Calculated properties

compound & symmetry & theory & D_calc [g/cm3] & decomposition energy (negative if stable) [meV per atom] & E_coh [eV atom⁻¹] & DOS(E_F) [per eV per atom] \\
\hline
MoAlSi & I4mm & DFT-r2SCAN & 5.86 & 108 & 4.94 & 0.68 \\
AlHf2N MAX phase & - & DFT-r2SCAN & 10.57 & 34 & 6.45 & 0.32 \\